[r2SCAN meta-GGA] cubic IrCuBe2 (Fm-3m): theoretical density = 11.14 g/cc, energy relative to competing phases = 44 meV/atom, cohesive energy per atom = 5.06 eV atom⁻¹, D(E_F) = 0.28 per eV per atom
[r2SCAN+U] monoclinic Ni15VSi8O32 (Cm): theoretical density = 4.85 g/cc, energy relative to competing phases = 12 meV/atom
[r2SCAN meta-GGA] CeIn7(BO3)8 (R-3): theoretical density = 5.41 g/cc, energy relative to competing phases = 16 meV/atom, cohesive energy per atom = 5.86 eV atom⁻¹
[r2SCAN meta-GGA] hexagonal KCa6GdF16 (P-6m2): theoretical density = 4.08 g/cc, energy relative to competing phases = 195 meV/atom
[r2SCAN meta-GGA] HoAl3 (P63/mmc): theoretical density = 5.32 g/cc, energy relative to competing phases = -22 meV/atom, D(E_F) = 0.34 per eV per atom [measured: HoAl3 (hexagonal): density = 5.372 g/cm³ (X-ray density)]
[r2SCAN meta-GGA] orthorhombic LaHf2N4 (Pnma): theoretical density = 9.76 g/cc, energy relative to competing phases = 184 meV/atom, cohesive energy per atom = 6.70 eV atom⁻¹, D(E_F) = 0.45 per eV per atom
[r2SCAN meta-GGA] hexagonal LuGa3 (P63/mmc): theoretical density = 8.77 g/cc, energy relative to competing phases = 14 meV/atom, cohesive energy per atom = 3.70 eV atom⁻¹, D(E_F) = 0.26 per eV per atom
[r2SCAN meta-GGA] YTiNb2S6 (P6322): theoretical density = 4.24 g/cc, energy relative to competing phases = 57 meV/atom, cohesive energy per atom = 5.60 eV atom⁻¹, D(E_F) = 0.39 per eV per atom
[r2SCAN+rVV10] monoclinic Sr3Hg12TeS14 (C2): theoretical density = 7.01 g/cc, energy relative to competing phases = 33 meV/atom, cohesive energy per atom = 2.66 eV atom⁻¹
[r2SCAN meta-GGA] Ti4Pt2C3 (R-3m): theoretical density = 9.42 g/cc, energy relative to competing phases = 71 meV/atom, cohesive energy per atom = 6.78 eV atom⁻¹, D(E_F) = 0.34 per eV per atom
[r2SCAN+rVV10] monoclinic Rb3(SH)2(SeH) (P21/c): theoretical density = 2.80 g/cc, energy relative to competing phases = 16 meV/atom, cohesive energy per atom = 2.92 eV atom⁻¹
[r2SCAN meta-GGA] tetragonal DyOF (dysprosium oxyfluoride) (P4/nmm): theoretical density = 8.26 g/cc, energy relative to competing phases = 17 meV/atom [measured: DyOF (phase not stated): density = 8.18 g/cm³]
[r2SCAN meta-GGA] CsCuAu4 (Cmmm): theoretical density = 12.29 g/cc, energy relative to competing phases = 80 meV/atom, cohesive energy per atom = 3.16 eV atom⁻¹, D(E_F) = 0.22 per eV per atom
[r2SCAN+rVV10] triclinic Tl4Al2SiTe2S5 (P-1): theoretical density = 5.53 g/cc, cohesive energy per atom = 3.75 eV atom⁻¹
[r2SCAN meta-GGA] orthorhombic Th5Si4 (Pnma): theoretical density = 9.07 g/cc, energy relative to competing phases = 28 meV/atom, cohesive energy per atom = 6.05 eV atom⁻¹, D(E_F) = 0.80 per eV per atom
[r2SCAN meta-GGA] KSr2Ir6Si6 (Fmmm): theoretical density = 9.43 g/cc, energy relative to competing phases = 15 meV/atom, cohesive energy per atom = 5.84 eV atom⁻¹, D(E_F) = 0.23 per eV per atom